DFT results

crystal & space group & system & theory & work function Φ [eV] \\
\hline
Cr2Mn3H5 & C2/m & (10-3) surface & r²SCAN & 4.12 \\